{"compound": "Li2ReBr5Cl", "space_group": "P1", "method": "HSE06 hybrid DFT", "remark": "not the ground state", "largest local magnetic moment (spin contribution) [Bohr magnetons]": 2.171}
{"compound": "CuZn2As2O8", "space_group": "P-1", "method": "mTASK", "largest local magnetic moment (spin contribution) [Bohr magnetons]": 0.697}